Simulation summary

At the PET-OMAD-S (machine-learned potential) level, tetragonal Ga3PAs2 [I-4m2, no. 119] shows a formation energy per atom of -0.34 eV/atom.
At the PBE+D3(BJ) level, orthorhombic KLiAu2S2 [Amm2, no. 38] shows a formation energy per atom of -0.66 eV/atom.
At the PBEsol level, tetragonal HfWSi2 [P4/mmm, no. 123] (remark: doubtful: it includes the strain energy of another functional's geometry) shows a formation energy per atom of -0.25 eV/atom.
At the rSCAN level, orthorhombic GeZnO2 [Cmmm, no. 65] (remark: doubtful: it includes the strain energy of another functional's geometry) shows a formation energy per atom of -1.05 eV/atom.
According to LDA, rhombohedral Zr3O [R32, no. 155] (remark: doubtful: it includes the strain energy of another functional's geometry) has a formation energy per atom of -1.62 eV/atom.
According to PBE, NbTi2VS8 [P2/m] (remark: doubtful: it includes the strain energy of another functional's geometry) has a formation energy per atom of -0.97 eV/atom.
At the PBE level, WTiS3Se [P3m1] (remark: doubtful: it includes the strain energy of another functional's geometry) shows a formation energy per atom of -0.89 eV/atom.
At the PBEsol level, HfTi3Si4 [Pm] shows a formation energy per atom of -0.85 eV/atom.
At the PBEsol level, hexagonal Ni2Au2CdGe [P-6m2, no. 187] (remark: doubtful: it includes the strain energy of another functional's geometry) shows a formation energy per atom of 0.00 eV/atom.
According to vdW-DF-cx, rhombohedral Bi2RuFeO6 [R3, no. 146] (remark: doubtful: it includes the strain energy of another functional's geometry) has a formation energy per atom of -1.24 eV/atom.
At the PET-OMAD-S (machine-learned potential) level, Ti7TaSiC3 [Cm] shows a formation energy per atom of -0.46 eV/atom.
According to PBEsol, cubic CsRbAgSbCl6 [F-43m, no. 216] has a formation energy per atom of -1.32 eV/atom.
At the PBE level, cubic Ba2ZrTiO6 [Fm-3m, no. 225] (remark: doubtful: it includes the strain energy of another functional's geometry) shows a formation energy per atom of -3.28 eV/atom.
According to r²SCAN, trigonal Ga6P5As [P3m1, no. 156] (remark: doubtful: it includes the strain energy of another functional's geometry) has a formation energy per atom of -0.51 eV/atom.
According to optB88-vdW, tetragonal Cu4SbAs [P4mm, no. 99] has a formation energy per atom of 0.11 eV/atom.
At the PBEsol level, Cu2InGaS4 [I-4] shows a formation energy per atom of -0.57 eV/atom.